Simulation summary

beta-Ge3N4 (space group P6_3/m), biaxial ε∥ = +1%, (0001) plane by PBE0@PBE -> calculated minimum direct energy gap 3.933 eV
Sb2Te3, two-dimensional structure, +1.6% uniaxial strain along the shortest lattice vector by HSE06@PBE -> calculated minimum direct energy gap 1.126 eV
YSc2B3N6 (space group C2) by PBEsol -> calculated minimum direct energy gap 2.280 eV
SnO2 (space group P4_2/mnm), with the lattice vectors of BiO2 by PBEsol (remark: doubtful: the gap is so narrow that the bands may be crossed or inverted) -> calculated minimum direct energy gap 0.033 eV; vs expt.: unstrained SnO2 (tetragonal, P42/mnm): band gap 3.6 eV